Calculated properties

Q: What does r2SCAN give for tetragonal Ag2AuPdSn2 [#129]?
A: The mass density is 10.77 g/cm³, the mean nearest-neighbour distance is 2.752 angstrom, the cell length a is 4.030 angstrom, the c lattice constant is 14.36 angstrom and the mean bond length between the Ag site and its 12 nearest neighbours is 2.957 angstrom.

Task: estimate the PBEsol0 result for trigonal AsB2In4P5 [#156] (remark: doubtful: the k-mesh, or the interpolation on it, may be too coarse).
Answer: theoretical lowest direct band-gap energy E_dir 0.550 eV

Task: estimate the PBEsol+D3(BJ) result for tetragonal ordered Cd0.2Mg0.8S0.4Se0.6 [#119].
Answer: G_Hill 14.80 GPa, polycrystalline Young's modulus (Hill) 40.71 GPa, C11 80.29 GPa, C12 36.91 GPa and C13 49.29 GPa

Q: What does PBEsol+D3(BJ) give for Ba5Sb2OS [P4/mmm]?
A: The theoretical lowest direct band-gap energy E_dir is 0.629 eV.

Task: estimate the HSEsol result for triclinic C14H4Te12 [#2] (under 1.5 GPa).
Answer: theoretical band gap Eg 0.5 eV

Q: What does HSE06 give for ErCu2As2 [P-3m1] (on the lattice of UCu2As2)?
A: The theoretical band gap Eg is 0.0 eV.

Task: estimate the PET-OMat-S (machine-learned potential) result for orthorhombic calcium scandium oxide [#62] (strained +3.6% in shear between [100] and [010]).
Answer: E(ε) − E(0) 3.326 meV atom⁻¹ and shear component of the stress tensor 2.447 GPa

Q: What does PET-MAD-S 1.6+D3(BJ) (machine-learned potential) give for monoclinic C8H7NO2 [#4] (under 1 GPa)?
A: The minimum optical phonon frequency ω_min at the Γ point (imaginary modes negative) is 55.77 cm^-1.

Q: What does LDA give for Pd6Ag2B [Fm-3m]?
A: The D(E) averaged from about 0.2 eV below to about 0.2 eV above EF is 0.429 states/eV per atom.

Task: estimate the PET-MAD-S 1.6 (machine-learned potential) result for tetragonal AlB4N5 [#82].
Answer: C44 329.9 GPa, VRH Poisson's ratio 0.198, HV (empirical estimate) 41.24 GPa, polycrystalline longitudinal elastic wave velocity vl 14.40 km s⁻¹, shear sound speed (polycrystalline) 8.838 km s⁻¹ and Debye temperature from elastic constants 1544 K

Task: estimate the GW (G0W0 from HSE06) result for tetragonal CdCuGaHgTe4 [#82].
Answer: theoretical lowest direct band-gap energy E_dir 1.083 eV

Q: What does PBEsol give for tetragonal Co2Fe4MnPt [#139] (at the lattice parameters of MnFe4Co2Ni)?
A: The theoretical band gap Eg is 0.0 eV.